According to r2SCAN+rVV10, SiH2(NMe2)2 adsorbed on bare monoclinic HfO2(-111) (coverage 0.76 per nm², intact) has a shortest bond from adsorbate N to surface Hf of 2.26 Å, a shortest bond from adsorbate Si to surface O of 1.76 Å, a maximum adsorption-induced Si–N bond length change of 0.219 Å and a maximum adsorption-induced C–N bond length change of 0.034 Å.